DFT results

Zr₄Sn₃HfP₂ [Fmmm, no. 69] by r2SCAN meta-GGA -> density of states within about 0.2 eV of the Fermi energy 0.772 states/eV per atom
TaAlPb₂O₆ [Fm3̄m, no. 225] by vdW-DF2 -> bulk modulus B_0 160 GPa
AlSr₅ [R32, no. 155] by HSE06 hybrid DFT (remark: doubtful: it includes the strain energy of another functional's geometry) -> ΔH_f 0.16 eV per atom
Zn₃Cd₂NiO₆ [R3, no. 146] by DFT (PBEsol) -> volume 12.9 A^3/atom
BaCa3Ge8 [R32], -4.5% uniaxial strain along [0001] by PET-MAD-S 1.6 (machine-learned potential) -> volume 24.3 A^3/atom
V₃Ba₂O₉ [P2₁, no. 4], +1% biaxial strain parallel to (001) by HSE12 -> highest spin magnetic moment among all atomic sites 0.788 μB, strain energy 1.053 meV atom⁻¹, mean biaxial stress (tension positive) 1.113 GPa
Cd4SeTe3 [Pm], -0.5% biaxial strain in the (001) plane by HSE06 hybrid DFT -> lowest optical phonon frequency at Γ (imaginary shown as negative) 30.17 1/cm
CuTa2Sb3 [P-4m2] by WC -> density of states within about 0.2 eV of the Fermi energy 0.560 states/eV per atom